Simulation summary

With r²SCAN, we obtain for Ti<sub>5</sub>Sc<sub>2</sub>B<sub>8</sub>C<sub>3</sub> [P3m1] a magnetic moment per atom of 0.00 Bohr magnetons per atom.
Calculations on perovskite-type Rh<sub>3</sub>YB [Pm-3m] with r²SCAN (remark: the magnetic order is undecided) yield a magnetic moment per atom of 0.11 Bohr magnetons per atom.
Calculations on Mn<sub>2</sub>HfNa<sub>2</sub>As<sub>2</sub>O<sub>2</sub> [I4/mmm] with r²SCAN yield a magnetic moment per atom of 0.00 Bohr magnetons per atom.
With r²SCAN, we obtain for Ta<sub>2</sub>SiC [P6<sub>3</sub>/mmc] a magnetic moment per atom of 0.00 Bohr magnetons per atom.
Calculations on AlCo<sub>4</sub>Fe<sub>5</sub> [P4/mmm] with r²SCAN yield a magnetic moment per atom of 2.06 Bohr magnetons per atom.
With r²SCAN, we obtain for SnTi<sub>2</sub>O [P6<sub>3</sub>/mmc] a magnetic moment per atom of 0.00 Bohr magnetons per atom.
Calculations on Al<sub>3</sub>Co<sub>20</sub>B<sub>6</sub> [Fm-3m] with r²SCAN yield a magnetic moment per atom of 0.80 Bohr magnetons per atom. When Al3Co20B6 (Fm-3m) is measured, the saturation moment per atom is 0.462 μB (tau (Cr23C6 type), per Co atom, extrapolated to 0 K and infinite field).
With GGA-PBEsol, we obtain for NiCo [Pmma] a magnetic moment per atom of 1.19 Bohr magnetons per atom. In experiments on Co0.5Ni0.5 (alloy, fcc, Fm-3m), the saturation moment per atom is 1.173 μB (298 K).